formula & symmetry & case & method & remark & result \\
\hline
zinc monoselenide & - & tungsten interstitial defect, chemical potentials referenced to the elemental phases & r2SCAN with HSE06 band edges & a lower state may be missing; not checked against measurements & E_form (E_F at midgap) 5.28 eV; defect charge state q (E_F at midgap) 2 e \\
rhombohedral YOF & R-3m & As on F's site, with the pure elements as reservoirs & r2SCAN with HSE06 band edges & not checked against measurements & E_form (E_F at midgap) 10.65 eV; defect charge state q (E_F at midgap) 1 e \\
zinc-blende carborundum & - & ruthenium dopant on a silicon site, chemical potentials referenced to the elemental phases & rev-vdW-DF2 with HSE06 band edges & not checked against measurements & E_form (E_F at midgap) 4.06 eV; defect charge state q (E_F at midgap) 0.00 e \\
macedonite (lead(II) titanate) & - & magnesium dopant on a lead site, chemical potentials referenced to the elemental phases & HSE06 & not checked against measurements & E_form (E_F at midgap) -2.53 eV; defect charge state q (E_F at midgap) 0.00 e; formation energy at the VBM for charge state 0 -2.53 eV \\
alpha-germanium(II) telluride & R3m & iodine dopant on a tellurium site, chemical potentials referenced to the elemental phases & rev-vdW-DF2 with HSE06 band edges & not checked against measurements & E_form (E_F at midgap) 0.45 eV; defect charge state q (E_F at midgap) 1 e \\
gallium monoarsenide & - & zinc dopant on a gallium site, chemical potentials referenced to the elemental phases & r2SCAN with HSE06 band edges & not checked against measurements & E_form (E_F at midgap) 0.32 eV; defect charge state q (E_F at midgap) -1 e \\
IGZO & R3m & arsenic dopant on an indium site, chemical potentials referenced to the elemental phases & rev-vdW-DF2 with HSE06 band edges & not checked against measurements & E_form (E_F at midgap) 0.59 eV; defect charge state q (E_F at midgap) 2 e \\
ferroelectric orthorhombic hafnium(IV) oxide & - & sodium dopant on a hafnium site, chemical potentials referenced to the elemental phases & rev-vdW-DF2 with HSE06 band edges & not checked against measurements & E_form (E_F at midgap) 6.28 eV; defect charge state q (E_F at midgap) -3 e \\